Simulation summary

| Crystal | Symmetry | Case | Method | Remark | Result |
|---|---|---|---|---|---|
| LuCu$_2$ | Imma, No. 74 | - | DFT-HSE06 | not checked against measurements | ballistic conductance per area (across the (111) plane) 0.729 ×10¹⁵ S/m²; ballistic conductance per area (mean over all planes) 0.656 ×10¹⁵ S/m² |
| amorphous oxide of Ga and Zn in the atomic ratio 1:5 | - | O atom (bonded to 1 Ga and 3 Zn; 3.64 Å from the defect) at interstitial H (charge +1; as a hydroxyl; nearest metals Zn at 2.5 Å, Zn at 2.5 Å, Zn at 2.6 Å, Zn at 2.8 Å and Zn at 2.9 Å) | DFT-r2SCAN | such values missed their lab check; a learned potential made the glass; includes a lasting rearrangement of the glass; the sign means little, as η is near 1 | quadrupole coupling C_Q of ¹⁷O 3.35 MHz; field-gradient asymmetry η 0.94 |
| Ru diffusion along the Σ5(310)[001] symmetric tilt GB in bcc Mo | - | - | DFT-PBEsol | the same calculation in r2SCAN missed its lab check | energy of the substitutional Ru above the most stable state of Ru there 0.00 eV; energy of the Ru interstitial or interstitialcy above the most stable state of Ru there 1.51 eV |
| indium gallium zinc oxide | P2/m, No. 10 | osmium on the gallium site, Ga and Zn ordered in rows, charge 0, spin 3/2, about Cs symmetry, nucleus: In with 6 O at 2.14 to 2.24 Å, 3.63 Å from the atom with the most spin, mean of 2 alike | DFT-HSE06 | rough, as it's sensitive to the k-mesh; the isotropic part lacks core polarization | isotropic ¹¹⁵In hyperfine coupling a 15.3 MHz; axial ¹¹⁵In hyperfine coupling b (A∥ = a + 2b) 0.97 MHz |
| anatase TiO2 with 1 Lu for Ti and 1 interstitial H in 16 formula units | - | lowest arrangement found, stress-free, space group Pm, the ideal anatase cell's axes a ≤ b | DFT (LDA) | not checked against measurements; includes local shifts around the defects | mean polar displacement of Ti along a 0.006 Å; mean polar displacement of Ti along b 0.000 Å; mean polar displacement of Ti along c 0.003 Å; ionic polarization from formal charges 0.2 μC/cm² |
| Ge-H scission by HF$_2$⁻ (aq., Ge(GeH$_3$)(SiH$_3$)$_2$-H cluster for SiGe) | - | extra explicit H2O: 3, etchant: 1 mol/L, pathway: direct, no adduct | LC-ωPBE-D3(BJ)/SMD//B3LYP-D4 | this method missed its lab check | Gibbs energy of the reactant complex relative to the separated reactants (25 °C) 29.8 kJ/mol; Gibbs energy of the transition state relative to the separated reactants (Ge-F forms, Ge-H breaks and H transfer, 25 °C) 145.7 kJ/mol; Gibbs energy of the product complex relative to the separated reactants (25 °C) 38.9 kJ/mol |
| CoSi$_2$(111) with Si–Co–Si trilayer termination and 16.4 O atoms nm⁻² adsorbed on the initially clean surface | - | reaction 1/2 O2(g) → O(surface), A = 1.10 nm² per surface cell | rev-vdW-DF2//r2SCAN+rVV10 | not checked against measurements; a rebuilt layer, which a real surface needn't reach; the slab may be too thin | mean reaction energy (from zero up to this coverage) -4.00 eV; mean reaction energy (from 12.8 per nm² up to this coverage) -4.22 eV |
| OH-terminated α-cristobalite SiO$_2$(101) bearing 4.9 single Si–OH groups per square nanometer | - | N atom (in C9H17N2O3Zr; bonded to 2 C and Zr; accepting an H bond from O; one of 2 alike) of the adsorbed product of the step O-Zr(C5H5)(NMe2)2* + O3 → O-Zr(C5H5)(NMe2)(NMeCH2-OOOH)* (earlier: ZrCp(NMe2)3 binds at O-H and loses NMe2 as HNMe2), 0.61 nm⁻² coverage | PBEsol ΔSCF on r2SCAN+rVV10 geometries | not checked against measurements; the product may have lower forms | core-level N 1s binding-energy shift (relative to N bonded to 2 C and Zr in gaseous ZrCp(NMe2)3, a mean over 3 such atoms) 0.75 eV |
| RuAl | Pm-3m | adsorbed atomic F on the (110) surface, unreconstructed, with the step along [1-11], on the vicinal (5 4 -1) surface with terraces 10.9 Å wide, one F per 10.3 Å of step, with F at the step, bonded to 1 Al of the step's edge and 1 Ru of the step's edge | DFT-PBEsol | not checked against measurements | energy relative to its best terrace site (the lower of its 2 distinct values) -0.69 eV; energy relative to its best terrace site (the higher of its 2 distinct values) -0.60 eV |
| amorphous oxide of Ga and Zn in the atomic ratio 2:1 | - | O atom (neighbours Ga at 1.85 Å (which has 4 O), Ga at 1.88 Å (5 O), Ga at 1.93 Å (4 O); 2.61 Å from the defect) at an O vacancy (charge 0; the missing O was bonded to 2 Ga and 1 Zn; nearest metals Ga at 1.4 Å, Zn at 1.7 Å, Ga at 1.8 Å, Zn at 3.3 Å and Ga at 3.5 Å) | DFT-r2SCAN | such values missed their lab check; a learned potential made the glass | quadrupole coupling C_Q of ¹⁷O 4.95 MHz; field-gradient asymmetry η 0.29 |
| Sb adatom on Al(111) | - | - | r2SCAN+rVV10 | not checked against measurements | adsorption energy from the free atom (negative if bound) -3.266 eV |
| ZnO (space group P63mc) doped with 1.2×10²¹ cm⁻³ V (2.78% of the Zn sublattice) | - | periodic dopants in charge state q = 0, undoped lattice parameters from r2SCAN | DFT-r2SCAN | not checked against measurements | change from spin-orbit coupling in the Fermi level's depth in the band (undoped host with as many electrons in rigid bands) 0.001 eV |